First-principles data

Calculations on an O atom (bonded to 1 In and 2 Ga; 2.92 Å from the defect) at an O vacancy (charge 0; the missing O was bonded to 3 In; nearest metals In at 1.8 Å, In at 1.9 Å, In at 2.3 Å, Ga at 3.2 Å and Zn at 3.6 Å) in InGaZnO4 in a low-density amorphous state at 4.75 g/cm³ with r2SCAN (remark: not checked against measurements; a learned potential made the glass; with the core hole its sign may differ) yield an O 1s binding energy shift in the initial-state approximation, relative to the O mean in the pristine film of 0.60 eV and an O 1s binding energy shift without final-state effects, relative to the same atom in the absence of the defect of 0.14 eV.

With r2SCAN, we obtain for an O atom (bonded to 3 In and 1 Ga; 3.37 Å from the defect) at interstitial H (charge -1; as H on metal; nearest metals In at 1.8 Å, In at 2.0 Å, Ga at 2.8 Å, In at 3.0 Å and Ga at 3.7 Å) in amorphous ternary oxide containing indium and gallium in a mole ratio of 3 to 1 (remark: not checked against measurements; a learned potential made the glass; usually not the lowest form at this charge; without the cell's charged background, about 0.2 eV higher per unit of positive charge; with the core hole its sign may differ) an O 1s binding energy shift in the initial-state approximation, relative to the O mean in the pristine film of 0.12 eV and an O 1s binding energy shift without final-state effects, relative to the same atom in the absence of the defect of -0.10 eV.

Calculations on an O atom (bonded to 1 In, 1 Ga and 2 Zn; 3.24 Å from the defect) at an O vacancy (charge 0; the missing O was bonded to 1 In, 1 Ga and 1 Zn; nearest metals In at 1.4 Å, Zn at 1.9 Å, Zn at 2.7 Å, Ga at 3.1 Å and In at 3.4 Å) in a-In–Ga–Zn–O with cation ratio In:Ga:Zn = 4:2:3 with r2SCAN (remark: not checked against measurements; a learned potential made the glass; with the core hole its sign may differ) yield an O 1s binding energy shift in the initial-state approximation, relative to the O mean in the pristine film of 0.28 eV and an O 1s binding energy shift without final-state effects, relative to the same atom in the absence of the defect of -0.08 eV.

With r2SCAN, we obtain for an O atom (bonded to 1 In and 3 Zn; 2.87 Å from the defect) at interstitial H (charge +1; as a hydroxyl; nearest metals Zn at 2.4 Å, Zn at 2.4 Å, Zn at 2.4 Å, In at 2.5 Å and In at 2.7 Å) in amorphous ternary oxide containing indium and zinc in a mole ratio of 1 to 3 (remark: not checked against measurements; a learned potential made the glass; without the cell's charged background, about 0.2 eV higher per unit of positive charge; with the core hole its sign may differ) an O 1s binding energy shift in the initial-state approximation, relative to the O mean in the pristine film of 0.26 eV and an O 1s binding energy shift without final-state effects, relative to the same atom in the absence of the defect of 0.05 eV.

Calculations on an O atom (bonded to 2 In and 1 Zn; 3.02 Å from the defect) at an O vacancy holding two H (charge +2; as one H on metal and a hydroxyl; the missing O was bonded to 4 In and 1 Zn; nearest metals Zn at 2.0 Å, In at 2.3 Å, In at 2.6 Å, In at 2.7 Å and In at 2.8 Å) in amorphous ternary oxide containing indium and zinc in a mole ratio of 5 to 1 with r2SCAN (remark: not checked against measurements; a learned potential made the glass; without the cell's charged background, about 0.2 eV higher per unit of positive charge; with the core hole its sign may differ) yield an O 1s binding energy shift in the initial-state approximation, relative to the O mean in the pristine film of 0.08 eV and an O 1s binding energy shift without final-state effects, relative to the same atom in the absence of the defect of 0.17 eV.

Calculations on an O atom (bonded to 2 In and 1 Ga; 2.50 Å from the defect) at an O vacancy (charge +2; the missing O was bonded to 2 In, 1 Ga and 1 Zn; nearest metals In at 2.1 Å, In at 2.3 Å, Ga at 2.4 Å, Zn at 2.9 Å and Ga at 3.3 Å) in a-In–Ga–Zn–O with cation ratio In:Ga:Zn = 3:1:2 with r2SCAN (remark: not checked against measurements; a learned potential made the glass; includes a lasting rearrangement of the glass; without the cell's charged background, about 0.2 eV higher per unit of positive charge; with the core hole its sign may differ) yield an O 1s binding energy shift in the initial-state approximation, relative to the O mean in the pristine film of 0.40 eV and an O 1s binding energy shift without final-state effects, relative to the same atom in the absence of the defect of 0.18 eV.

Calculations on an O atom (bonded to 2 In, 1 Ga and 1 Zn; 3.00 Å from the defect) at an O vacancy holding two H (charge +2; as one H on metal and a hydroxyl; the missing O was bonded to 3 In and 1 Ga; nearest metals Ga at 1.8 Å, In at 2.3 Å, In at 2.5 Å, In at 2.5 Å and Ga at 3.6 Å) in a-In–Ga–Zn–O with cation ratio In:Ga:Zn = 2:1:2 with r2SCAN (remark: not checked against measurements; a learned potential made the glass; without the cell's charged background, about 0.2 eV higher per unit of positive charge; with the core hole its sign may differ) yield an O 1s binding energy shift in the initial-state approximation, relative to the O mean in the pristine film of 0.47 eV and an O 1s binding energy shift without final-state effects, relative to the same atom in the absence of the defect of 0.09 eV.

Calculations on an O atom (bonded to 2 In and 1 Ga; 2.70 Å from the defect) at an O vacancy holding one H (charge +1; as H on metal; the missing O was bonded to 2 In and 2 Zn; nearest metals In at 1.9 Å, Zn at 1.9 Å, In at 2.4 Å, Zn at 2.4 Å and Zn at 3.7 Å) in amorphous In-Ga-Zn oxide (In:Ga:Zn = 2:1:3) with r2SCAN (remark: not checked against measurements; a learned potential made the glass; without the cell's charged background, about 0.2 eV higher per unit of positive charge; with the core hole its sign may differ) yield an O 1s binding energy shift in the initial-state approximation, relative to the O mean in the pristine film of -0.34 eV and an O 1s binding energy shift without final-state effects, relative to the same atom in the absence of the defect of -0.06 eV.

With r2SCAN, we obtain for an O atom (bonded to 4 In; 3.25 Å from the defect) at an O vacancy holding one H (charge +1; as H on metal; the missing O was bonded to 3 In; nearest metals In at 2.3 Å, In at 2.7 Å, In at 2.8 Å, In at 2.8 Å and In at 3.6 Å) in amorphous form of In2O3 (remark: not checked against measurements; a learned potential made the glass; without the cell's charged background, about 0.2 eV higher per unit of positive charge; with the core hole its sign may differ) an O 1s binding energy shift in the initial-state approximation, relative to the O mean in the pristine film of -0.12 eV and an O 1s binding energy shift without final-state effects, relative to the same atom in the absence of the defect of 0.12 eV.

With r2SCAN, we obtain for an O atom (bonded to 2 In and 2 Ga; 3.75 Å from the defect) at interstitial H (charge -1; as a hydroxyl; nearest metals In at 2.7 Å, In at 2.7 Å, In at 3.0 Å, In at 3.3 Å and In at 3.5 Å) in amorphous In-Ga-Zn oxide (In:Ga:Zn = 3:1:1) (remark: not checked against measurements; a learned potential made the glass; it may ionize in a larger cell; metals trap two of the electrons, and in HSE06 such forms are almost never as stable as charge +1; without the cell's charged background, about 0.2 eV higher per unit of positive charge; with the core hole its sign may differ) an O 1s binding energy shift in the initial-state approximation, relative to the O mean in the pristine film of -0.07 eV and an O 1s binding energy shift without final-state effects, relative to the same atom in the absence of the defect of -0.03 eV.

Calculations on an O atom (bonded to 1 In, 1 Ga and 1 Zn; 1.58 Å from the defect) at interstitial H (charge +1; as a hydroxyl; nearest metals In at 2.5 Å, Zn at 2.5 Å, In at 2.7 Å, In at 2.7 Å and Zn at 2.7 Å) in a-In–Ga–Zn–O with cation ratio In:Ga:Zn = 1:1:2 with r2SCAN (remark: not checked against measurements; a learned potential made the glass; without the cell's charged background, about 0.2 eV higher per unit of positive charge; with the core hole its sign may differ) yield an O 1s binding energy shift in the initial-state approximation, relative to the O mean in the pristine film of -0.03 eV and an O 1s binding energy shift without final-state effects, relative to the same atom in the absence of the defect of 0.39 eV.

Calculations on an O atom (bonded to 3 Ga; 3.27 Å from the defect) at an O vacancy holding two H (charge 0; as two H on metals; the missing O was bonded to 3 Ga; nearest metals Ga at 1.6 Å, Ga at 2.2 Å, Ga at 3.1 Å, Zn at 3.2 Å and Ga at 3.3 Å) in amorphous ternary oxide containing gallium and zinc in a mole ratio of 2 to 1 with r2SCAN (remark: not checked against measurements; a learned potential made the glass; with the core hole its sign may differ) yield an O 1s binding energy shift in the initial-state approximation, relative to the O mean in the pristine film of 0.10 eV and an O 1s binding energy shift without final-state effects, relative to the same atom in the absence of the defect of 0.33 eV.

With r2SCAN, we obtain for an O atom (bonded to 3 Ga; 3.28 Å from the defect) at interstitial H (charge -1; as a hydroxyl; nearest metals Ga at 2.4 Å, Ga at 2.6 Å, Ga at 2.7 Å, Ga at 2.8 Å and Ga at 2.9 Å) in amorphous form of Ga2O3 (remark: not checked against measurements; a learned potential made the glass; metals trap two of the electrons, and in HSE06 such forms are almost never as stable as charge +1; includes a lasting rearrangement of the glass; without the cell's charged background, about 0.2 eV higher per unit of positive charge; with the core hole its sign may differ) an O 1s binding energy shift in the initial-state approximation, relative to the O mean in the pristine film of 0.03 eV and an O 1s binding energy shift without final-state effects, relative to the same atom in the absence of the defect of -0.35 eV.

Calculations on an O atom (bonded to 3 In; 3.97 Å from the defect) at an O vacancy holding one H (charge -1; as H on metal; the missing O was bonded to 1 In, 1 Ga and 2 Zn; nearest metals In at 1.8 Å, Zn at 2.0 Å, Zn at 2.3 Å, Ga at 2.7 Å and Ga at 3.5 Å) in a-In–Ga–Zn–O with cation ratio In:Ga:Zn = 2:1:1 with r2SCAN (remark: not checked against measurements; a learned potential made the glass; it may ionize in a larger cell; metals trap two of the electrons, and in HSE06 such forms are almost never as stable as charge +1; without the cell's charged background, about 0.2 eV higher per unit of positive charge; with the core hole its sign may differ) yield an O 1s binding energy shift in the initial-state approximation, relative to the O mean in the pristine film of -0.30 eV and an O 1s binding energy shift without final-state effects, relative to the same atom in the absence of the defect of 0.04 eV.

Calculations on an O atom (bonded to 1 In and 2 Ga; 3.24 Å from the defect) at an O vacancy (charge 0; the missing O was bonded to 2 In and 1 Ga; nearest metals In at 1.6 Å, Ga at 1.9 Å, In at 2.0 Å, Ga at 3.2 Å and Ga at 3.2 Å) in amorphous In-Ga-Zn oxide (In:Ga:Zn = 1:3:2) with r2SCAN (remark: not checked against measurements; a learned potential made the glass; with the core hole its sign may differ) yield an O 1s binding energy shift in the initial-state approximation, relative to the O mean in the pristine film of 0.42 eV and an O 1s binding energy shift without final-state effects, relative to the same atom in the absence of the defect of 0.04 eV.

With PBEsol on r2SCAN geometries, we obtain for the model's only O atom bonded to five Hf in the amorphous HfO2 in a stack of amorphous HfO2 sandwiched between TiN(001) electrodes with 5.2 additional O atoms/nm² (remark: atoms' shifts narrowly missed their lab check; one small model of the interface; the stack has a lower, rebuilt form; the shift's zero is unsure by a few tenths of an eV) an initial-state O 1s binding-energy shift (relative to the mean line 3 to 5.5 Å from the metal in the amorphous HfO2) of -0.07 eV.

With r2SCAN, we obtain for an O atom (bonded to 2 In and 2 Ga; 3.77 Å from the defect) at interstitial H (charge +1; as a hydroxyl; nearest metals Ga at 2.4 Å, In at 2.7 Å, Ga at 2.8 Å, In at 2.9 Å and In at 3.1 Å) in amorphous ternary oxide containing indium and gallium in a mole ratio of 1 to 1 (remark: not checked against measurements; a learned potential made the glass; includes a lasting rearrangement of the glass; without the cell's charged background, about 0.2 eV higher per unit of positive charge; with the core hole its sign may differ) an O 1s binding energy shift in the initial-state approximation, relative to the O mean in the pristine film of 0.19 eV and an O 1s binding energy shift without final-state effects, relative to the same atom in the absence of the defect of 0.26 eV.

With r2SCAN, we obtain for an O atom (bonded to 3 Ga; 3.63 Å from the defect) at interstitial H (charge +1; as a hydroxyl; nearest metals Ga at 2.3 Å, Zn at 2.5 Å, Ga at 2.5 Å, Ga at 2.5 Å and Zn at 2.8 Å) in amorphous In-Ga-Zn oxide (In:Ga:Zn = 1:4:1) (remark: not checked against measurements; a learned potential made the glass; without the cell's charged background, about 0.2 eV higher per unit of positive charge; with the core hole its sign may differ) an O 1s binding energy shift in the initial-state approximation, relative to the O mean in the pristine film of 0.16 eV and an O 1s binding energy shift without final-state effects, relative to the same atom in the absence of the defect of 0.20 eV.

Calculations on an O atom (bonded to 1 In and 3 Zn; 2.87 Å from the defect) at an O vacancy (charge 0; the missing O was bonded to 1 In and 3 Zn; nearest metals Zn at 1.6 Å, Zn at 1.7 Å, In at 2.2 Å, Zn at 2.6 Å and Zn at 3.1 Å) in amorphous ternary oxide containing indium and zinc in a mole ratio of 1 to 5 with r2SCAN (remark: not checked against measurements; a learned potential made the glass; with the core hole its sign may differ) yield an O 1s binding energy shift in the initial-state approximation, relative to the O mean in the pristine film of -0.17 eV and an O 1s binding energy shift without final-state effects, relative to the same atom in the absence of the defect of -0.06 eV.

With r2SCAN, we obtain for an O atom (bonded to 2 Ga and 2 Zn; 3.05 Å from the defect) at interstitial H (charge -1; as a hydroxyl; nearest metals Ga at 2.3 Å, Zn at 2.4 Å, Ga at 2.7 Å, Ga at 2.8 Å and Zn at 2.9 Å) in amorphous ternary oxide containing gallium and zinc in a mole ratio of 1 to 2 (remark: not checked against measurements; a learned potential made the glass; metals trap two of the electrons, and in HSE06 such forms are almost never as stable as charge +1; without the cell's charged background, about 0.2 eV higher per unit of positive charge; with the core hole its sign may differ) an O 1s binding energy shift in the initial-state approximation, relative to the O mean in the pristine film of 0.12 eV and an O 1s binding energy shift without final-state effects, relative to the same atom in the absence of the defect of 0.10 eV.

Calculations on an O atom (bonded to 2 Ga and 1 Zn; 2.11 Å from the defect) at an O vacancy (charge +2; the missing O was bonded to 3 Ga and 1 Zn; nearest metals Ga at 1.9 Å, Zn at 2.4 Å, Ga at 2.4 Å, Ga at 2.5 Å and Ga at 3.2 Å) in amorphous Ga-Zn oxide (Ga:Zn = 5:1) with r2SCAN (remark: not checked against measurements; a learned potential made the glass; without the cell's charged background, about 0.2 eV higher per unit of positive charge; with the core hole its sign may differ) yield an O 1s binding energy shift in the initial-state approximation, relative to the O mean in the pristine film of 0.44 eV and an O 1s binding energy shift without final-state effects, relative to the same atom in the absence of the defect of 0.33 eV.

Calculations on an O atom (bonded to 2 In, 1 Ga and 1 Zn; to 1 In, 1 Ga and 1 Zn without the defect; 3.91 Å from the defect) at an O vacancy (charge 0; the missing O was bonded to 2 In and 2 Ga; nearest metals In at 1.9 Å, Ga at 2.2 Å, In at 2.3 Å, Ga at 2.4 Å and In at 2.9 Å) in a-In–Ga–Zn–O with cation ratio In:Ga:Zn = 3:2:1 with r2SCAN (remark: not checked against measurements; a learned potential made the glass; with the core hole its sign may differ) yield an O 1s binding energy shift in the initial-state approximation, relative to the O mean in the pristine film of 0.69 eV and an O 1s binding energy shift without final-state effects, relative to the same atom in the absence of the defect of 0.29 eV.

Calculations on an O atom (bonded to 1 In, 1 Ga and 1 Zn; 3.64 Å from the defect) at interstitial H (charge -1; as a hydroxyl; nearest metals Ga at 2.4 Å, In at 2.5 Å, Ga at 2.8 Å, Ga at 2.9 Å and In at 3.0 Å) in amorphous In-Ga-Zn oxide (In:Ga:Zn = 1:2:1) with r2SCAN (remark: not checked against measurements; a learned potential made the glass; it may ionize in a larger cell; metals trap two of the electrons, and in HSE06 such forms are almost never as stable as charge +1; includes a lasting rearrangement of the glass; without the cell's charged background, about 0.2 eV higher per unit of positive charge; with the core hole its sign may differ) yield an O 1s binding energy shift in the initial-state approximation, relative to the O mean in the pristine film of -0.35 eV and an O 1s binding energy shift without final-state effects, relative to the same atom in the absence of the defect of 0.17 eV.

Calculations on an O atom (bonded to 1 In and 2 Zn; to 2 In and 1 Zn without the defect; 2.90 Å from the defect) at an O vacancy holding two H (charge 0; as two H on metals; the missing O was bonded to 3 In and 1 Zn; nearest metals In at 2.1 Å, In at 2.1 Å, In at 2.1 Å, In at 3.3 Å and In at 3.8 Å) in amorphous In-Ga-Zn oxide (In:Ga:Zn = 4:1:1) with r2SCAN (remark: not checked against measurements; a learned potential made the glass; includes a lasting rearrangement of the glass; with the core hole its sign may differ) yield an O 1s binding energy shift in the initial-state approximation, relative to the O mean in the pristine film of -0.41 eV and an O 1s binding energy shift without final-state effects, relative to the same atom in the absence of the defect of 0.04 eV.